We ran rev-vdW-DF2 on SiCl adsorbed on Si/Ti-terminated C54-TiSi2(131) (axes a < b < c) (remark: this method missed its lab check; some starts fell apart, so it may be short-lived) and found that its ΔE_form with SiH4, HCl and H2 gases as the energy reference is -1.82 eV. We ran rev-vdW-DF2 on CCHC on I/Rh(111) at an I precoverage of 4.0 atoms/nm² (1.01 nm² cell) (remark: this method missed its lab check on clean surfaces) and found that its formation energy (reference species: CH4(g), H2(g)) is 4.42 eV and its adsorption energy difference from the bare surface (positive if weaker) is 0.56 eV. We ran r2SCAN meta-GGA on oxygen vacancy in amorphous mixed In–Zn oxide, metal ratio In:Zn = 1:2 (mean over sites, Fermi level at the conduction band minimum, against ½O2) (remark: a learned potential made the glass; not checked against measurements; some of its traps are shallow in r2SCAN, and may ionise in a larger cell) and found that its formation energy of the defect in the 0 charge state is 3.37 eV. We ran RPBE//rev-vdW-DF2 on Ru(10-11) with adsorbed CH3C(O)C(CH)CH2 (remark: the same calculation in rev-vdW-DF2 missed its lab check) and found that its ΔE_form with CH4, H2O and H2 gases as the energy reference is 5.74 eV. We ran RPBE//rev-vdW-DF2 on NiCl on Al/Ni-terminated NiAl(110) with 7.5 preadsorbed Al(CH3) per nm² (0.94 nm² cell) (remark: the same calculation in rev-vdW-DF2 missed its lab check on clean surfaces; the layer rearranges into a higher form than its reference, and a lower one may exist; an adsorbed state may be short-lived) and found that its formation energy relative to Ni(s), HCl(g) and H2(g) is 0.36 eV and its adsorption energy difference from the bare surface (positive if weaker) is 0.58 eV. When adsorbed H atom on Br-precovered Mo(110), Br precoverage 3.6 × 10¹⁴ cm⁻² (1.12 nm² cell) is calculated with rev-vdW-DF2 (remark: this method missed its lab check on clean surfaces), the formation energy relative to H2(g) is -0.67 eV and the adsorption energy difference from the bare surface (positive if weaker) is 0.03 eV. We ran RPBE//rev-vdW-DF2 on adsorbed CH2C on Al-terminated Al3Ta(110) (remark: the same calculation in rev-vdW-DF2 missed its lab check) and found that its formation energy (reference species: CH4(g), H2(g)) is 3.22 eV. We ran r2SCAN meta-GGA on oxygen interstitial in a-InGaZnO4 (at a site where it rests at charge 0 as a peroxide ion, with O bonded to In at 2.16 Å, In at 2.40 Å, and O bonded to Ga at 1.86 Å, In at 2.24 Å, Fermi level at the conduction band minimum, against ½O2) (remark: a learned potential made the glass; not checked against measurements, and a related check on crystals missed; one site in one model) and found that its formation energy of the defect in the -2 charge state is -1.30 eV. We ran RPBE//rev-vdW-DF2 on CH3C(CH)CH2 adsorbed on Al/Rh-terminated RhAl(110) (remark: the same calculation in rev-vdW-DF2 missed its lab check) and found that its formation energy (reference species: CH4(g), H2(g)) is 4.96 eV. When Co(0001) with adsorbed C2H5 is calculated with rev-vdW-DF2 (remark: this method missed its lab check), the formation energy (reference species: CH4(g), H2(g)) is 1.00 eV. We ran RPBE//rev-vdW-DF2 on CH2OH adsorbed on Ir(111) precovered with 3.9 F per nm² (1.03 nm² cell) (remark: the same calculation in rev-vdW-DF2 missed its lab check on clean surfaces) and found that its ΔE_form with CH4, H2O and H2 gases as the energy reference is 1.12 eV and its adsorption energy difference from the bare surface (positive if weaker) is -0.49 eV. We ran optB88-vdW//rev-vdW-DF2 on CH3CCH2 adsorbed on δ-Ni2Si(100) (b < a < c setting) with Ni termination (remark: the same calculation in rev-vdW-DF2 missed its lab check) and found that its formation energy (reference species: CH4(g), H2(g)) is 2.31 eV. When Ti(CH3)(NH2)Cl3 on N/Ti-terminated TiN(100) is calculated with r²SCAN+rVV10//rev-vdW-DF2 (remark: the same calculation in rev-vdW-DF2 missed its lab check), the reaction energy of formation from solid titanium and the gases CH4, HCl, NH3 and H2 is -7.76 eV. When Sc(cyclo[CCHCHCHCH])Cp2 adsorbed on Sc/Si-terminated ScSi(010) (axes c < a < b) is calculated with optB88-vdW//rev-vdW-DF2 (remark: the same calculation in rev-vdW-DF2 missed its lab check), the formation energy relative to Sc(s), CH4(g) and H2(g) is 11.99 eV. When near-interfacial V_O in an amorphous Al2O3/SiO2 bilayer, both layers amorphous (2.6 Å into the amorphous Al2O3 from interface 1, at a site bonded to 3 Al, Fermi level at the VBM of amorphous Al2O3, against O2 molecules) is calculated with HISS (remark: one site in one model; not converged with the cell's size; not checked against measurements), the formation energy, charge state -2 is 18.91 eV. When one H atom captured in an O vacancy in a-InGaZnO_x (In:Ga:Zn = 1:1:2) (mean over sites, Fermi level at the conduction band minimum, against ½O2 and ½H2) is calculated with DD-PBE0 (remark: a learned potential made the glass; not checked against measurements; some of its traps are shallow in r2SCAN, and may ionise in a larger cell), the formation energy of the defect in the -1 charge state is 3.96 eV. We ran HSE06 hybrid DFT on Cl on O's site in amorphous Ga2O3 (at an O site originally bonded to Ga at 1.86 Å, Ga at 1.86 Å, Ga at 1.91 Å, Fermi level at the conduction band minimum, against ½Cl2 and ½O2) (remark: a learned potential made the glass; not checked against measurements; one site in one model) and found that its formation energy of the defect in the +1 charge state is 3.79 eV. When SiC adsorbed on Si-terminated tetragonal WSi2(112) is calculated with optB88-vdW//rev-vdW-DF2 (remark: the same calculation in rev-vdW-DF2 missed its lab check; the surface itself rearranges), the ΔE_form with CH4, SiH4 and H2 gases as the energy reference is 1.34 eV. When the F_O defect in a-Ga-Zn-O (Ga/Zn = 1/2) (at an O site originally bonded to Ga at 1.86 Å, Ga at 1.87 Å, Zn at 2.00 Å, Fermi level at the conduction band minimum, against ½F2 and ½O2) is calculated with HSE06 (relaxed in HSE06) (remark: a learned potential made the glass; not checked against measurements; one site in one model), the formation energy of the defect in the +1 charge state is -0.15 eV. We ran r²SCAN+rVV10//rev-vdW-DF2 on CH3CHCHC adsorbed on W(110) (remark: the same calculation in rev-vdW-DF2 missed its lab check) and found that its formation energy (reference species: CH4(g), H2(g)) is 2.38 eV. When adsorbed PH on silicon-terminated MoSi2(10-11) (hexagonal polymorph) is calculated with rev-vdW-DF2 (remark: this method missed its lab check), the formation energy (reference species: PH3(g), H2(g)) is -1.05 eV. We ran optB88-vdW//rev-vdW-DF2 on adsorbed COOH on Si-terminated TaSi2(10-12) (remark: the same calculation in rev-vdW-DF2 missed its lab check) and found that its ΔE_form with H2O, CH4 and H2 gases as the energy reference is 1.04 eV. We ran RPBE//rev-vdW-DF2 on SiH2Cl adsorbed on Si-terminated IrSi(011) (axes b < a < c) (remark: the same calculation in rev-vdW-DF2 missed its lab check) and found that its ΔE_form with SiH4, HCl and H2 gases as the energy reference is -1.65 eV. When Cu(CF3C(O)CC(CF3)O)(cod) adsorbed on Al-terminated θ-CuAl2(001) (cod: 1,5-cyclooctadiene) is calculated with optB88-vdW//rev-vdW-DF2 (remark: the same calculation in rev-vdW-DF2 missed its lab check; some starts fell apart, so it may be short-lived), the reaction energy of formation from solid copper and the gases CH4, H2O, HF and H2 is 14.40 eV.